formula  space group  theory  result
LaNb2B6  Cmmm  DFT (r2SCAN)  V/N 11.7 A^3/atom
(001) MoB2O6 surface  C2  DFT (r2SCAN)  E_vac − E_VBM 8.41 eV
BaPrCuFeO5  P4mm  r2SCAN+U  shear modulus 65 GPa; modulus of elasticity in tension 168 GPa
C14H3F4  P-6  DFT (r2SCAN)  crystal density 1.97 g/cm³; energy relative to competing phases 48 meV atom⁻¹; cohesive energy 6.12 eV per atom; N(E_F) 0.07 per eV per atom